Simulation summary

Crystal; Symmetry; System; Theory; Remark; Result; expt.
Cu2SiTe3; Cc; copper-on-silicon antisite, at the chemical potential limit most favorable to the defect; r²SCAN+rVV10 with HSE06 band edges; further charges may be stable; "formation energy with Fermi level at valence band top (charge -2) 1.40 eV; formation energy with Fermi level at valence band top (charge -3) 2.12 eV"; -
MgSiP2; Pna21; lithium on the magnesium site, at the chemical potential limit most favorable to the defect; r²SCAN with HSE06 band edges; further charges may be stable; "formation energy with Fermi level at valence band top (charge 0) 1.37 eV; formation energy with Fermi level at valence band top (charge -1) 1.68 eV"; -
Cr3Pt (111); Pm-3n; outermost layer a half layer of Pt, subsurface 3 Cr; r2SCAN; -; outer atoms move out from slab middle (Pt) -0.11 Å; -
NdMoO4Br; P-1; neodymium-on-molybdenum antisite, site multiplicity 2, Wyckoff letter i, coordinates 0.27, 0.59, 0.63; HSE06; 4f levels left out; "transition level above valence band (-1/-3) 1.56 eV; transition level below conduction band (-1/-3) 1.50 eV"; -
EuZrSe3; Pnma; dilute Mn impurity; r2SCAN; "it replaces Zr; with a chemical potential of -3.01 eV for the replaced atom"; heat of solution from its element -0.57 eV; -
Hf2Ta2C3 (20-1); C2/m; outermost layer Hf, subsurface C; r2SCAN; -; surface energy 3.11 J/m2; -
alpha-WO3 (111); P4/nmm; outermost layer a half layer of O, subsurface W, from the bulk band edges; HSE06; -; electron affinity 7.32 eV; WO3 (P21/c): electron affinity 6.4 eV
Sn0.881Ge0.119O2; P42/mnm; disordered solid solution; r2SCAN; -; volume 11.7 Å³/atom; -